Crystal; Theory; Minimum interfacial distance [Å]; Interfacial dipole shift [eV]
Cu3Sn(100)/cubic ZnS(110) interface; r2SCAN+rVV10; 2.34; -0.0530
Ni3C(01-12)/MgSb2O6(101) interface; r2SCAN+rVV10; 1.87; -1.26
Fm-3m Al(111) on P63mc AlN(11-20); r2SCAN+rVV10; 1.96; 0.514
Ag(111)/CaWO4(101) interface; r2SCAN+rVV10; 2.44; 0.926